DFT results

- one indium atom on an unsupported, defect-free monolayer of 1T-ZrS2, at its adsorption site: r2SCAN+rVV10 (remark: the spin state depends on the k-mesh) Hirshfeld moment of In 0.00 μB, net spin moment 1 μB